Calculated properties

At the DFT (PBEsol) level, AgReF<sub>6</sub> (R-3, rhombohedral) shows a magnetic moment per atom of 0.25 μB/atom.
According to DFT (PBEsol), Ni<sub>2</sub>FePt<sub>2</sub>Si<sub>2</sub> (C2/m, monoclinic) (120° spin-spiral state) has a magnetic moment per atom of 0.00 μB/atom.
At the HSEsol level, CrCs<sub>2</sub>ClBr<sub>5</sub> (I4mm, tetragonal) (ferromagnetic (101) planes stacked antiferromagnetically) shows a magnetic moment per atom of 0.00 μB/atom.
At the SCAN0 level, CuFeBr2I2 (P1) (-2% biaxial strain in the (010) plane) shows a magnetic moment per atom of 0.00 μB/atom.
At the DFT (PBEsol) level, CoSrBa<sub>2</sub>Se<sub>6</sub> (Fm-3m, cubic) shows a magnetic moment per atom of 0.07 μB/atom.
According to DFT (PBEsol), CrLaCl<sub>2</sub>F<sub>4</sub> (I4/mmm, tetragonal) ((001) in-plane biaxial strain of -1%) has a magnetic moment per atom of 0.38 μB/atom.
According to hybrid DFT (HSE06), LaNi2S4 (I41/a) (spins alternating (001) planes) has a magnetic moment per atom of 0.14 μB/atom.
According to DFT (r2SCAN), MnAg2 (Pnma) has a magnetic moment per atom of 0.00 μB/atom.